DFT results

trimethylsilylated α-cristobalite SiO₂(101) (2.4 OSiMe3/nm², 2.4 OH/nm²), O atom (in Cl2OS; bonded to S, and to Si of the surface) of reacted SOCl2 (turned into CH3Cl2OS (with CH3 from the slab, on Si)), coverage 0.61 per nm² by r²SCAN+rVV10 (remark: one of several forms of this termination; other products may be lower) => bond length O-S 1.67 Å, bond length O-Si (to the surface) 1.67 Å, height above the adsorbate-free surface's top heavy atom -1.6 Å